GGA-PBEsol run on otherwise H-passivated Si(001)-(2×1) surface, band of the bend of CH bonded to C and Si (the 2nd highest in wavenumber of 3 such; one mode per cell) at the reacting site after the step C2H2(g) → C2H2* (at the two atoms of one dimer (bare Si and bare Si)), supercell cross-section 2.4 nm² (remark: not checked against measurements; the product may have lower forms; rough, from few k-points) finished: IIR per cell (in-plane, x + y) = 0.0 km/mol
GGA-PBEsol run on hydroxylated (101) face of α-cristobalite SiO2 with 4.9 OH nm⁻² present as single silanols, band of the Hf-O stretch of OH bonded to Hf (the 3rd highest in wavenumber of 3 such; 2 modes per cell) at the reacting site before the step Hf-O-H* + ZrCl4 → Hf-O-ZrCl3* + HCl (earlier: HfCl4 binds at O-H and loses Cl as HCl, then H2O replaces the grafted group's Cl with OH, releasing HCl (three times)), supercell cross-section 1.6 nm² (remark: not checked against measurements; rough, from few k-points) finished: IIR per cell (in-plane, x + y) = 400 km/mol